First-principles data

formula; space group; system; functional; remark; surface energy [J/m2]
trigonal tin lead germanide SnPbGe2 (11-20) surface; P3m1; slab thickness = 4.5 Å; PBE+D3(BJ); doubtful: it includes the strain energy of another functional's geometry; 0.6
rutile vanadium(IV) oxide (001) surface; P42/mnm; slab thickness = 4.2 Å; SevenNet-0 (machine-learned potential); -; 1.4